Simulation summary

formula & system & method & shortest Se-Cu distance from the solute [Å] & Bader charge of the Se solute [e] & V_Vor(Se solute) [Å³] \\
\hline
Se solute at the Σ5(310)[001] STGB in fcc Cu & most stable site, solute coverage of 1 atom per 0.81 nm² & r2SCAN meta-GGA & 2.32 & -0.58 & 13.3 \\